Calculated properties

Task: estimate the PET-OMat-S (machine-learned potential) result for a Be substitutional on Al (Be<sub>Al</sub>) in ordered In<sub>0.25</sub>Ga<sub>0.5</sub>Al<sub>0.25</sub>As (space group Amm2) (1 in every 4 substituted).
Answer: substitutional energy 0.8 eV

Task: estimate the PBEsol result for the (11-20) facet of Ni<sub>5</sub>Cu (space group P-6m2) (7.4 Å slab).
Answer: average nearest-neighbor distance ⟨d<sub>NN</sub>⟩ 2.361 Å, z<sub>max</sub> − z<sub>min</sub> of the slab's atomic positions 6.127 Å and shortest interatomic distance 2.331 Å

Task: estimate the HSE06 result for FeCo5 (space group P4/mmm).
Answer: calculated E<sub>gap</sub> 0.0 eV

Q: What does PBE0-1/3 give for Pb2Sn2Se3Te (space group Amm2)?
A: The calculated E<sub>gap</sub> is 1.4 eV.

Task: estimate the LDA result for Ta substituting for Li in ilmenite-type LiNbO3 (space group R-3) (1 in 8) (remark: doubtful: it includes the strain energy of another functional's geometry).
Answer: substitutional energy 1.8 eV

Task: estimate the r2SCAN result for a Ni substitutional on Ge (Ni<sub>Ge</sub>) in GeS<sub>2</sub> (space group I-42d) (1 in every 10 substituted).
Answer: lattice constant a 5.680 Å, c-axis lattice parameter 8.857 Å, average distance from the impurity site to the 4 nearest atoms 2.151 Å and ΔV/V (per-atom volumes) -1.289 %

Task: estimate the PBEsol result for Ta<sub>4</sub>C<sub>2</sub>SbAs (space group P-6m2).
Answer: cell volume per atom 15 Å³ per atom

Task: estimate the PBEsol result for Ti5ReMo2 (space group Pmm2).
Answer: longitudinal acoustic velocity (polycrystalline average) 5.292 km s⁻¹, shear sound speed (polycrystalline) 2.456 km s⁻¹ and Debye temperature from elastic constants 329.1 K

Q: What does SCAN give for B20 NiSi (space group P2<sub>1</sub>3)?
A: The DOS near E<sub>F</sub> (about ±0.4 eV) is 0.322 states/eV per atom.

Task: estimate the r2SCAN result for CrIrCo<sub>2</sub> (space group Cmcm) (remark: doubtful: it includes the strain energy of another functional's geometry).
Answer: enthalpy of formation 0.0 eV/atom

Q: What does MACE-MPA-0 (machine-learned potential) give for ScHfZr<sub>2</sub>Ti<sub>4</sub> (space group Amm2)?
A: The shear sound speed (polycrystalline) is 2.476 km s⁻¹ and the Debye temperature from elastic constants is 304.8 K.

Q: What does PET-OMat-S (machine-learned potential) give for Hf3MnIr2 (space group P4/mmm)?
A: The C<sub>44</sub> is 72.49 GPa and the Poisson's ratio ν<sub>H</sub> in the Hill approximation is 0.368.

Task: estimate the BEEF-vdW result for a (11-20) film of In4P3As (about 10 Å thick ({110} on the underlying cubic axes), with Sb for the outermost As).
Answer: electron affinity (EA) 4.2 eV

Task: estimate the PBEsol result for the (100) facet of La<sub>6</sub>AgGa (space group I4/mmm) (13.3 Å slab).
Answer: DOS near E<sub>F</sub> (about ±0.2 eV) 1.095 states/eV per atom

Task: estimate the HSE06 result for neutral antisite N on the As sublattice (N<sub>As</sub>) in Ti<sub>3</sub>AsN (space group Cmcm) (simulation box of 30 atoms).
Answer: DOS near E<sub>F</sub> (about ±0.4 eV) 0.335 states/eV per atom

Task: estimate the r2SCAN result for AuAg<sub>2</sub>InSn (space group Fmm2).
Answer: average nearest-neighbor distance around Sn (CN = 10) 3.219 Å

Q: What does PBEsol give for the (110) facet of Ta<sub>2</sub>SnO<sub>6</sub> (space group C2/m) (14.1 Å slab)?
A: The electron affinity (EA) is 3.0 eV.

Q: What does HSE06 give for the (010) facet of Fe<sub>2</sub>GeO<sub>5</sub> (space group Cmcm) (9.8 Å slab)?
A: The ionization potential (IP) is 7.6 eV.

Q: What does LDA give for a two-dimensional crystal of LiSnBr<sub>3</sub>?
A: The electron affinity (EA) is 4.0 eV.

Task: estimate the PBEsol result for the (001) facet of MoCo<sub>5</sub>Pt<sub>6</sub> (space group Immm) (5.7 Å slab).
Answer: DOS near E<sub>F</sub> (about ±0.2 eV) 1.447 states/eV per atom, DOS spin polarization near E<sub>F</sub> -60.19 % and largest local spin magnetic moment μ<sub>spin</sub> 1.912 μ_B

Q: What does r2SCAN give for the (010) surface of MgAgInSe3 (space group Cm) (6.4 Å film)?
A: The surface energy per unit area is 0.4 J/m^2.

Q: What does LAK give for the neutral Ru vacancy (V<sub>Ru</sub>) in SrRuAgP (space group P4/nmm) (simulation box of 32 atoms)?
A: The DOS near E<sub>F</sub> (about ±0.4 eV) is 0.433 states/eV per atom.

Q: What does HSE06 give for the (001) facet of Ba<sub>2</sub>TaO<sub>4</sub> (space group I4/mmm) (13.3 Å slab) (remark: doubtful: it includes the strain energy of another functional's geometry)?
A: The surface energy per unit area is 0.3 J/m^2.

Task: estimate the PBEsol result for the neutral Zr vacancy (V<sub>Zr</sub>) (site 1 of 3) in Zr<sub>2</sub>S<sub>3</sub> (space group C2/m) (supercell of 30 atoms, under sulfur-rich conditions).
Answer: E<sub>f</sub> -0.8 eV

Q: What does HSE06 give for the (001) facet of Pd<sub>4</sub>Ag<sub>3</sub> (space group I4/mmm) (14.0 Å slab)?
A: The DOS near E<sub>F</sub> (about ±0.2 eV) is 0.390 states/eV per atom.

Q: What does PET-OMAD-S (machine-learned potential) give for KTiPSe<sub>5</sub> (space group C2/m)?
A: The cell volume per atom is 27 Å³ per atom.

Task: estimate the PBEsol result for the (100) facet of FeCo<sub>8</sub> (space group I4/mmm) (11.1 Å slab).
Answer: DOS near E<sub>F</sub> (about ±0.2 eV) 1.133 states/eV per atom, DOS spin polarization near E<sub>F</sub> -67.47 % and largest local spin magnetic moment μ<sub>spin</sub> 2.570 μ_B

Q: What does rev-vdW-DF2 give for the (100) facet of CaRuAsF (space group P4/nmm) (6.0 Å slab)?
A: The DOS near E<sub>F</sub> (about ±0.2 eV) is 0.571 states/eV per atom.

Task: estimate the LDA result for a neutral Ir-on-Y antisite in CaYIr4 (space group F-43m) (24-atom cell).
Answer: DOS near E<sub>F</sub> (about ±0.4 eV) 0.887 states/eV per atom

Q: What does rMS-RPBEl give for TlInCdGeSe<sub>4</sub> (space group I222) (remark: doubtful: the cell and its end members may not have kept one structure)?
A: The ΔE<sub>mix</sub> vs. I-42m Tl<sub>2</sub>CdGeSe<sub>4</sub> and I-42m In<sub>2</sub>CdGeSe<sub>4</sub> is 1.352 meV/atom.

Q: What does HSE12s give for a Bi substitutional on Si (Bi<sub>Si</sub>) (site 7 of 7) in Sn<sub>8</sub>Si<sub>7</sub>C (space group P1) (1 in every 14 substituted)?
A: The DOS near E<sub>F</sub> (about ±0.4 eV) is 0.126 states/eV per atom.

Task: estimate the mBJ result for a neutral native Pb interstitial (Pb<sub>i</sub>) in BaPbOsO<sub>6</sub> (space group P312) (simulation box of 27 atoms).
Answer: total spin magnetic moment of the cell 2 μ_B and largest local spin magnetic moment μ<sub>spin</sub> 0.608 μ_B